Simulation summary

HSE06 gives BaCe4S8 (C2/m) a theoretical band gap of 1.0 eV.